{"formula": "near-interfacial O_i defect in the a-HfO2/single-layer MoS2 heterostructure", "case": "3.7 Å into the amorphous HfO2 from interface 2, bonded to 1 Hf + 1 O at charge +1, bonded to 3 Hf at charge -2", "xc": "HISS", "remark": "one site in one model; a metastable level in HSE06; not converged with the cell's size; its depth differs with its charge; the same calculation in HSE06 missed its lab check", "transition level above valence band of monolayer MoS2 (-1/-2) [eV]": 0.70}
{"formula": "near-interfacial H_i defect in the a-SiO2/single-layer MoS2 heterostructure", "case": "5.1 Å into the amorphous SiO2 from interface 2, bonded to 1 O at charge +1, bonded to 1 Si at charge -1", "xc": "r2SCAN+rVV10", "remark": "one site in one model; a metastable level in HSE06; its depth differs with its charge; the same calculation in HSE06 missed its lab check", "transition level above valence band of monolayer MoS2 (0/-1) [eV]": 1.09}
{"formula": "near-interfacial H_i defect in the a-Al2O3/single-layer MoS2 heterostructure", "case": "0.1 Å into the monolayer MoS2 from interface 2, bonded to 1 O at charge +1, bonded to 1 Al at charge -1", "xc": "HSE06+D3(BJ)", "remark": "one site in one model; one charge is only metastable; includes a wider rearrangement of the stack; its depth differs with its charge; this method missed its lab check", "transition level above valence band of monolayer MoS2 (+1/-1) [eV]": 3.65, "transition level below conduction band of monolayer MoS2 (+1/-1) [eV]": -1.53, "transition level above valence band of amorphous Al2O3 (+1/-1) [eV]": 4.77, "transition level below conduction band of amorphous Al2O3 (+1/-1) [eV]": 0.66}